| compound | experimental value | functional | B0 [GPa] |
|---|---|---|---|
| rock-salt LaSb | bulk modulus = 71.5 GPa | DFT (PBEsol) | 58 |